First-principles data

Calculations on a free-standing (011) film of 8 cation layers cut from non-polar orthorhombic (Pbcn) ZrO2 (indexed on a 5.0 × 5.6 × 5.2 Å cell, bare) with r2SCAN+rVV10 (remark: not checked against measurements; the Pbcn crystal isn't quite a minimum; it may have no barrier to the lower form; only metastable; the k-mesh can miss a band edge) yield an electron affinity averaged over both surfaces of 1.72 eV.
Calculations on the reaction Al(C2H5)3* → Al(C2H5)2* + C2H5* on Al-terminated γ-TiAl(110) precovered with 2.9 CH3CH(CH3)O per nm² (supercell area of 1.37 nm²) with harmonic transition-state theory on r2SCAN+rVV10//rev-vdW-DF2 (remark: the same calculation in rev-vdW-DF2 missed its lab check on clean surfaces' barriers; it may split as it lands; the saddle has no imaginary mode on a rigid slab; the slab's lower magnetic state isn't used; may be too fast, as any rise to the separated fragments isn't counted) yield a base-10 logarithm of the forward reaction rate constant in s⁻¹ at 200 °C of 10.7, a base-10 logarithm of the forward reaction rate constant in s⁻¹ at 300 °C of 10.8 and a base-10 logarithm of the forward reaction rate constant in s⁻¹ at 400 °C of 10.9.
With hybrid DFT (HSE06), we obtain for substitutional tungsten (W_Zn) with additional hydrogen near the a-HfO₂/a-InGaZn₄O₇ heterointerface (a-InGaZn₄O₇ side of interface 1, d = 2.7 Å) (remark: one site in one model; includes a wider rearrangement of the stack; an unsure charge correction; its depth differs with its charge; not checked against measurements) a passivation reaction energy at the midgap Fermi level of amorphous InGaZn₄O₇, chemical potential set by H₂ molecules (negative if exothermic) of -1.29 eV.
Calculations on the aqueous cleavage of the Hf-O bond of Hf(OH)F2-OHf(OH)3 (a cluster model of HfO2) by H3PO4 (3 further explicit waters, etchant at 1 mol/L, a path on which the metal first binds the new group) with ωB97M-V/SMD//B3LYP-D4 (remark: this method missed its lab check; in ωB97M-V/SMD it lies below a neighboring minimum, so is no barrier from that side; includes the metal's uptake of water; the metal may hold too few waters; forms with a further bridge, which can be much lower, were left out) yield a Gibbs free energy of the second transition state (H transfer) relative to the separated reactants at 25 °C of -131.5 kJ mol⁻¹.
Calculations on the Ge_Al-Ge_Al complex in α-alumina (charge -1, spin 1/2, about C1 symmetry, nucleus: O with 3 Al at 1.85 to 1.98 Å and 1 Ge at 2.14 Å, 2.14 Å from the atom with the most spin) with r2SCAN on HSE06 geometries (remark: this charge is never the stable one) yield a quadrupolar coupling constant χ of oxygen-17 of 2.20 MHz and a Voronoi atomic spin population ρ of 0.049 electrons.
Calculations on a parallel bilayer of H-WTe2 on PtS2 in AbC AbA stacking (sites lettered from the bottom, anions in capitals, strained to a common lattice) with optB86b-vdW (remark: not checked against measurements) yield a valence band maximum with respect to the top-surface vacuum level of -4.866 eV and a vacuum-aligned CBM (top-side vacuum reference) of -4.314 eV.
Calculations on a neutral Sb atom on N's site in clean GaN(0001̄)-(2×2) with Ga adatoms (1.05 nm² supercell) with r2SCAN+rVV10 yield a mean length of the Sb atom's bonds to the host (in the top atomic layer (a site that bears an adatom)) of 2.72 Å, a d̄(Sb–host), top layer, threefold site of 2.62 Å, an average bond length between Sb in the third atomic layer and its host neighbors of 2.47 Å and a mean Sb-host bond length, fifth atomic layer of 2.38 Å.
With DFT (r2SCAN), we obtain for the Ge_C defect in niobium carbide (Fm3̄m, cubic) a net Bader charge of germanium of -1.00 e, a μ(Ge) of 0 μ_B, a relaxation volume ΔV_rel of 12.5 Å^3 and a closest Ge-Nb contact of 2.44 Å.
Calculations on a free-standing 1.24 nm thick (100) film of cobalt disilicide (Fm3̄m, cubic) (9-atomic-layer slab, Si termination on both surfaces, ordered O overlayer adsorbed on the upper one at a coverage of 7.1 atoms/nm²) with DFT (r2SCAN) (remark: this method missed its lab check on elements' work functions; magnetic here, unlike the bulk, perhaps spuriously) yield a work function Φ averaged over both faces of 4.88 eV.
With HSE06 on r2SCAN geometries, we obtain for a Ga atom (bonded to 5 O; to 4 O without the defect; 3.68 Å from the defect) at an O vacancy with one H 3.6 Å away (charge -1; as H on metal; the missing O was bonded to 2 Ga and 1 Zn; the metals nearest to the vacant site are Ga at 1.5 Å, Ga at 1.6 Å, Zn at 2.1 Å, Ga at 3.2 Å and Ga at 3.2 Å) in amorphous Ga-Zn-O with Ga:Zn = 2:1 (remark: such values missed their lab check; a learned potential made the glass; metals trap two of the electrons; includes a lasting rearrangement of the glass) a ⁷¹Ga quadrupolar coupling constant C_Q of 16.9 MHz.
Calculations on IrF₆* → IrF₅* + F* on Ir(211) already carrying 3.7 × 10¹⁴ Al adatoms/cm² (supercell area of 1.09 nm²) with RPBE//rev-vdW-DF2 (remark: the surface itself rearranges; it may split as it lands; the top lies below the separated reactants or products) yield an activation energy (E_a) relative to the adsorbed reactant state of -0.01 eV.
With r2SCAN+rVV10, we obtain for (001)-oriented polar orthorhombic HfO₂ (space group Pca2_1) between short-circuited oxygen-terminated RuO₂(100) electrodes (8 cation planes thick, rutile RuO2 strained to fit the film, abrupt single-domain model, polarization counted from cubic fluorite, polarized from bottom to top, with one O moved from the film's outermost layer into the electrode at the bottom interface, one per 79 Å², neutral cell) (remark: this method missed its lab check; an electrode reconstructed) a net energy of relocating that O atom into the electrode of 3.84 eV.
Calculations on a Ga atom (neighbours O at 1.88, 1.89, 1.93 and 2.16 Å; H at 1.61 Å; nearest metal In at 2.99 Å; 1.61 Å from the defect) at an O vacancy holding two H (charge 0; as two H on metals; the missing O was bonded to 3 Ga; nearest metals Ga at 1.9 Å, Ga at 2.3 Å, Ga at 2.7 Å, Ga at 3.0 Å and Ga at 3.3 Å) in amorphous In-Ga oxide (In:Ga = 1:2) with HSE06 ΔSCF on r2SCAN geometries (remark: not checked against measurements; a learned potential made the glass; includes a lasting rearrangement of the glass) yield an E_B(Ga 2p) − ⟨E_B(Ga 2p, defect-free film)⟩ of -0.36 eV.
With r2SCAN+rVV10 on rev-vdW-DF2 geometries, we obtain for an ordered monolayer of the phosphonic acid C4H11O3P (R-PO(OH)2 → RPO3H* + ½ H2, R = butyl) on bare Pt(111) substrate (remark: this kind of calculation missed its lab check; at one density or more, includes a rearrangement of the surface) a grafting density σ with minimum energy per molecule (σ = 3.75, 4.28 or 5) of 3.75 molecules/nm².
Calculations on an O atom (bonded to 2 Ga and 1 Zn; 2.15 Å from the defect) at an O vacancy holding two H (charge +2; as one H on metal and a hydroxyl; the missing O was bonded to 3 In and 1 Zn; nearest metals Zn at 1.9 Å, In at 2.1 Å, In at 2.2 Å, Ga at 3.7 Å and In at 3.8 Å) in amorphous oxide with a metal composition of In:Ga:Zn = 2:1:2 with HSE06 on r2SCAN geometries (remark: such values missed their lab check; a learned potential made the glass) yield a ¹⁷O C_Q of 3.85 MHz.
With r2SCAN+rVV10, we obtain for an unsupported (001) nanosheet of 8 cation layers taken from the Pbcn polymorph of GeO₂ (isostructural with α-PbO₂) (hkl relative to a 4.3 Å × 5.3 Å × 4.8 Å cell, unpassivated) (remark: not checked against measurements; the k-mesh can miss a band edge) an ionisation energy (mean of both faces) of 9.10 eV, an electron affinity averaged over both surfaces of 6.04 eV and a computed E_gap (counting any surface states) of 3.1 eV.
Calculations on the Crᵢ defect in nickel disilicide (Fm3̄m, cubic) with optB86b-vdW on r2SCAN geometries (remark: not checked against measurements) yield a heat of solution of Cr from bulk chromium of -0.03 eV.
Calculations on an In atom (bonded to 5 O; 3.80 Å from the defect) at interstitial H (charge -1; as H on metal; nearest metals In at 1.9 Å, In at 2.0 Å, In at 2.9 Å, Zn at 3.1 Å and Zn at 3.4 Å) in amorphous In-Zn-O with In:Zn = 5:1 with DFT (r2SCAN) (remark: such values missed their lab check, which had only other elements; a learned potential made the glass; usually not the lowest form at this charge) yield a quadrupole coupling constant C_Q of ¹¹⁵In of 201 MHz and an EFG asymmetry parameter η of 0.43.
With r2SCAN molecular dynamics, we obtain for one impact of a neutral 25 eV Ar atom on fluorinated monoclinic HfO₂(1̄11) surface with 18.3 F atoms per nm² (incident at 55° from the normal, on a line that passes 1.61 Å from F 1.2 Å above the top and 1.79 Å from F 0.3 Å above the top, slab at 0 K, at the moment of the greatest force on the projectile) (remark: one trajectory, not a mean) a net force on the projectile of 20.6 eV/Å, a nearest-neighbour projectile–F separation d_NN of 1.66 Å, a vertical distance of the projectile below the host's top atom (negative above it) of -1.28 Å and a projectile kinetic energy E_k of 8.34 eV.
Calculations on the etch step COF2(g) → COF (on 1 Ge) + F (on 1 Ge) (COF2 breaking its C-F bond) on bare Ge(111), with adatoms and rest atoms (2×2) (cell area 1.66 nm²) with RPBE//r2SCAN+rVV10 (remark: not checked against measurements; other bonds change too) yield an activation energy E_a with respect to the adsorbed reactant state of 0.46 eV, a transition-state energy relative to the separated reactants of 0.56 eV, a reverse barrier height of 1.58 eV and an E_a,overall (largest value of later-state energy minus earlier-state energy) of 0.56 eV.
With hybrid DFT (HSE06), we obtain for the Pd_Cd defect in cadmium telluride (spin state with total moment 3 μB for defect charge +1 and 2 μB for defect charge 0) an E(1+/0) - E_VBM of 0.15 eV and an E_CBM - E(1+/0) of 1.36 eV.
With r2SCAN molecular dynamics, we obtain for a recoiling N atom in boron nitride (h-BN structure, bonded to 3 B, 192-atom cell, 0 K, r2SCAN+rVV10 lattice parameters, PKA direction [-0.1 -0.52 0.62 1] in four-index notation, 77° off-bond, 1.2 Å impact parameter on the B atom 3.0 Å ahead) a max. PKA displacement (E_PKA = 11.9 eV) of 1.58 Å, a max. PKA displacement (E_PKA = 14.3 eV) of 1.77 Å, a max. PKA displacement (E_PKA = 17.2 eV) of 2.00 Å, a max. PKA displacement (E_PKA = 20.6 eV) of 3.06 Å, a max. PKA displacement (E_PKA = 22.6 eV) of 3.19 Å and a max. PKA displacement (E_PKA = 24.8 eV) of 3.14 Å.
Calculations on an O atom (in C6H19N3OTa; bonded to H and Ta; accepting an H bond from O, donating an H bond to O) of the adsorbed product of the step O-Ta(NMe2)4* + H2O → O-Ta(NMe2)3(OH)* + HNMe2 (earlier: Ta(NMe2)5 binds at O-H and loses NMe2 as HNMe2) on amorphous Ta2O5 with 4.7 OH per nm² (coverage 0.79 per nm²) with HSE06 ΔSCF on r2SCAN+rVV10 geometries (remark: not checked against measurements; one small patch, and a learned potential made the glass; the surface is metastable, as it has a lower form; the product may have lower forms) yield an oxygen 1s core-electron binding energy shift (ΔCEBE) from O bonded to 2 H in gaseous H₂O of -3.91 eV.
With hybrid DFT (HSE06), we obtain for the Zn_Ga-Zn_Ga complex in gallium nitride (charge -1, spin 1/2, about Cs symmetry, nucleus: Ga with 4 N at 1.92 to 1.96 Å, 3.69 Å from the atom with the most spin, mean of 2 alike) (remark: the isotropic part lacks core polarization) a ⁶⁹Ga isotropic hyperfine coupling of -18.4 MHz and a b(⁶⁹Ga) (axial hf term, A∥ = a + 2b) of 0.39 MHz.
With DFT (r2SCAN), we obtain for a Ga atom (bonded to 4 O; 3.98 Å from the defect) at interstitial H (charge +1; as a hydroxyl; nearest metals In at 2.7 Å, In at 2.8 Å, Zn at 2.9 Å, Zn at 2.9 Å and Ga at 3.1 Å) in amorphous In-Ga-Zn oxide (In:Ga:Zn = 1:1:2) (remark: not checked against measurements; a learned potential made the glass; without the cell's charged background, about 0.2 eV higher per unit of positive charge; with the core hole its sign may differ) an initial-state Ga 1s core-level shift (CLS) from the mean Ga binding energy in the defect-free film of -0.12 eV and a Ga 1s binding energy shift in the initial-state approximation, relative to the same atom without the defect of 0.06 eV.
Calculations on the encounter complex in the gas-phase protolytic reaction of NbI₅ with H₂O₂ yielding Nb(OOH)I₄ and HI (spin-zero state) with ωB97X-D3(BJ) yield a Nb-I internuclear distance for the bond broken in going from reactants to products of 2.71 Å, a Nb-I Mayer bond order (bond broken by the reaction) of 1.12, a H-O internuclear distance for the bond broken in going from reactants to products of 0.98 Å, a H-O Mayer bond order (bond broken by the reaction) of 0.92, a Nb–O distance (bond formed in the reaction) of 2.42 Å and a Mayer bond order of the Nb–O bond formed in the reaction of 0.33.
Calculations on the addition channel of the gas-phase OsO₄ + HF reaction leading to OsO₃(OH)F with r2SCAN-D4//ωB97X-D3(BJ) (remark: not checked against measurements) yield an enthalpy change from reactants to products at 298 K of 40.6 kJ mol⁻¹.
Calculations on NH₂ on the cymene-covered Ru(101̄5) surface (0.6 cymene nm⁻²) (1.69 nm² cell, cymene: p-cymene) with rev-vdW-DF2 (remark: this method missed its lab check on clean surfaces; the search may have missed a lower arrangement of the layer; the clean surface's cell may differ in width) yield an adsorption energy relative to that on the clean surface (positive = destabilized) of 0.04 eV.
With r2SCAN+rVV10, we obtain for the etch step *GaCl + HCl(g) → *GaCl-Cl + H (on 1 As), where Cl is shared with Ga (HCl splitting its H-Cl bond; once the site has reacted with 1 HCl) on bare GaAs(110) (1.35 nm² cell) a change in zero-point energy upon adsorption, before reaction of 0.02 eV and a zero-point energy difference, product minus isolated reactants of 0.06 eV.
Calculations on substitutional Hg solute at the (221)[11̄0] Σ9 symmetric tilt grain boundary of fcc Al (1 Hg atom per 0.48 nm² of GB, loaded normal to the GB at 0 K, lateral dimensions fixed, 80-site bicrystal, minimum width 5.6 Å, GB spacing 14 Å, strain relative to the clean bicrystal length, tension positive) with RPBE (remark: not fully relaxed) yield a normal stress under 18% tensile strain of 4.0 GPa and a normal stress under 21% tensile strain of 4.1 GPa.
Calculations on the RuCl₂(CO)₃* + AlCl₂* → RuCl(CO)₃* + AlCl₃* step on the (110) surface of RuAl with mixed Al/Ru termination with harmonic transition-state theory on r2SCAN+rVV10//rev-vdW-DF2 (remark: the same calculation in rev-vdW-DF2 missed its lab check on barriers; the saddle has no imaginary mode on a rigid slab; the slab's lower magnetic state isn't used) yield a log10 of the site-normalized forward rate constant in s⁻¹ at unit coverages, 200 °C of 7.8, a log10 of the site-normalized forward rate constant in s⁻¹ at unit coverages, 300 °C of 8.7, a log10 of the site-normalized forward rate constant in s⁻¹ at unit coverages, 400 °C of 9.2 and a log10(k_rev/s⁻¹) at 300 °C, per site at unit coverages of 1.6.
With r2SCAN with semicore states, we obtain for a Ga atom (bonded to 4 O at 1.80 to 1.92 Å) in amorphous In-Ga-O with In:Ga = 1:5 (quenched, defect-free, sample ID 8) (remark: such values missed their lab check; a learned potential made the glass) a ⁷¹Ga quadrupolar coupling constant C_Q of 21.1 MHz.